aqueous-phase [Pd(C5H7O2)(OH)(H2O)], square planar, singlet, ligand bound by 2 carbonyl O; ligand, in any protonation state: acetylacetonate by ωB97M-V/SMD//B3LYP-D4 with no outer waters → intrinsic atomic orbital charge on Pd 0.97 e, intrinsic atomic orbital charge on the acetylacetonate ligand -0.48 e, intrinsic atomic orbital charge on the hydroxide ligand -0.65 e, intrinsic atomic orbital charge on the water ligand 0.16 e, intrinsic atomic orbital charge on the most positive H 0.443 e